Computed values

When the point defect As_P in Fe2SrP4 [I4/mmm, tetragonal] (1 in every 16 substituted) is calculated with HSE, the substitutional energy is 0.69 eV.

We ran HSE on the neutral point defect Vac_Ta (4-fold site) in IrTa4C2 [Cmcm, orthorhombic] (42 atoms per supercell) and found that its DOS near EF (about ±0.4 eV) is 0.379 states/eV per atom.

We ran r²SCAN on the point defect P_Te in ordered Cd0.8Hg0.2Se0.2Te0.8 [I-4, tetragonal] (1 in every 12 substituted) and found that its substitutional energy is 1.63 eV.

When Ga6Cu4Y [P-6m2, hexagonal] is calculated with rMGGAC (remark: doubtful: the run may have ended in a false, metastable or unconverged electronic or spin state), the DOS near EF (about ±0.4 eV) is 0.284 states/eV per atom.

We ran r2SCAN+D3(BJ)+SOC on the neutral point defect Va_Nb (site 2 of 3) in V2WNb3C6 [Pm, monoclinic] (24 atoms per supercell) and found that its DOS near EF (about ±0.4 eV) is 0.367 states/eV per atom.

When TaYN2O [Pnma, orthorhombic] is calculated with r2SCAN+D3(BJ)-ATM, the volume per atom is 12.2 Å^3/atom.

When the point defect La_Hf in TiHf2GeO8 [P2/m, monoclinic] (1 in every 4 substituted) is calculated with r²SCAN (remark: doubtful), the substitutional energy is 3.46 eV.

We ran r²SCAN on the neutral point defect Vac_Sn in Sn4CuPd [Fmmm, orthorhombic] (24 atoms per supercell) and found that its average displacement of first-nearest-neighbor atoms away from the defect site is -0.067 angstrom and its maximum displacement of a host atom from its unrelaxed position is 0.507 angstrom.

We ran DFT-LDA on Fe substituting for S in GaS [R-3m] (1 in 26) (remark: doubtful: the run may have ended in a false, metastable or unconverged electronic or spin state) and found that its maximum local spin moment is 2.601 Bohr magnetons.

We ran HSE on In2GaBP4 [Pm] and found that its calculated width of the largest electronic gap close to EF is 0.890 eV and its calculated energy gap between occupied and unoccupied states is 0.890 eV.

We ran HSE on the point defect Au_Zn in ZnLiRbO2 [C2/m, monoclinic] (1 in every 6 substituted) and found that its calculated energy gap between occupied and unoccupied states is 1.736 eV, its total spin magnetic moment of the cell is 1 Bohr magnetons and its maximum local spin moment is 0.361 Bohr magnetons.

When SnIn2Ni6Sb(11-20) surface [P-6m2, hexagonal] (6.2 Å slab) is calculated with GGA-PBEsol, the vacuum work function is 4.65 eV.

We ran HSE on Ga2IrTi5(100) surface [I4/mmm, tetragonal] (6.8 Å slab) (remark: doubtful: it includes the strain energy of another functional's geometry) and found that its surface energy is 1.98 J/m².

When AlIn2PSb2(100) surface [I-4m2, tetragonal] (4.4 Å slab) is calculated with r2SCAN+D4, the E_vac − E_VBM is 5.02 eV.

When Cu4AgPd2In3Sn2 [Cm] is calculated with r²SCAN, the volume per atom is 19.1 Å^3/atom.

We ran r²SCAN on the point defect Hf_Sc (site 2 of 2) in Ag5Sc4Mg [P4/mmm, tetragonal] (1 in every 16 substituted) and found that its DOS near EF (about ±0.4 eV) is 0.760 states/eV per atom.

We ran GGA-PBEsol on the (100) surface of tetragonal BaO2 [I4/mmm] (20.8 Å film) and found that its surface energy is 1.00 J/m².

When chromium gallium carbide [R-3m, rhombohedral] is calculated with SevenNet-0 (machine-learned potential) (remark: without LO-TO splitting), the ω_max(Γ) is 554 cm-1.

We ran DFT-LDA on Sn substituting for Sb in Ti4C2SbP [P-6m2] (1 in 4) and found that its DOS near EF (about ±0.4 eV) is 0.466 states/eV per atom.

When the point defect Mo_Ti in ilmenite-type nickel titanate (1 in every 8 substituted) is calculated with r²SCAN (remark: not the ground state; doubtful), the calculated width of the largest electronic gap close to EF is 1.106 eV and the calculated energy gap between occupied and unoccupied states is 0.407 eV.

When the neutral point defect Se_i in ZnY4Se3 [Pm-3m, cubic] (32 atoms per supercell, pure elements as reference) is calculated with PET-OMat-S (machine-learned potential), the defect formation enthalpy ΔHf is 0.37 eV.

We ran r²SCAN on SnTiZr(100) surface [I4/mmm, tetragonal] (7.9 Å slab) (remark: doubtful) and found that its vacuum work function is 4.06 eV.

When Sn3Ge2Si [Cm] is calculated with mBEEF, the DOS near EF (about ±0.2 eV) is 0.005 states/eV per atom.

We ran HISS on BaIn4Sb2 [C2/m] and found that its DOS near EF (about ±0.4 eV) is 0.236 states/eV per atom.